Co3Fe (Pm-3m) | revPBE | net moment 1.9 μB/atom
rhombohedral Ca1 Mg4 Sc1 (R3m, no. 160) | r²SCAN | density of states within about 0.4 eV of the Fermi level 0.794 states/eV per atom
cubic ordered Sn0.125Si0.375Ge0.5 (P-43m, no. 215), (111) in-plane biaxial strain of -1.5% | GFN1-xTB (tight binding) | volume 24 Å³/atom
trigonal As1 Cd2 Cl1 (P3m1, no. 156), (0001) in-plane biaxial strain of +1.2% | GGA-PBE (remark: without LO-TO splitting) | top optical phonon 195 cm-1
hexagonal Al1 C1 Cr1 Nb1 (P-6m2, no. 187), +2.4% biaxial (11-20) strain at constant perpendicular cell length | optB88-vdW | calculated band gap 0.0 eV
tetragonal Cd1 Mg2 Se4 Zn1 (P4/mmm, no. 123) | r²SCAN | volume 21 Å³/atom
rhombohedral Co1 Cu2 Ni1 (R-3m, no. 166) | EAM (force field) (remark: without LO-TO splitting) | top optical phonon 303 cm-1
rhombohedral Al1 As4 Ga6 P3 (R3m, no. 160), (0001) in-plane biaxial strain of -1% | SevenNet-l3i5 (machine-learned potential) | volume 22 Å³/atom
Ga2AlAsSb2 (P3m1) | PBE+D3(BJ) (remark: doubtful: the gap is so narrow that the bands may be inverted) | mean electron mass 0.05 m_e
rhombohedral As1 Au1 Bi1 Br1 (R3m, no. 160) | PBE+D3(BJ) | density of states within about 0.2 eV of the Fermi level 0.140 states/eV per atom
rhombohedral C1 O1 Sc2 (R-3m, no. 166), (0001) in-plane biaxial strain of +0.8% | GGA-PBEsol | density of states within about 0.2 eV of the Fermi level 0.084 states/eV per atom | energy relative to the unstrained cell 1.664 meV/atom | mean in-plane stress, positive in tension 3.105 GPa
tetragonal Ba3 Hf1 O9 Sn2 (P4/mmm, no. 123) | GGA-PBEsol | mean electron mass 0.25 m_e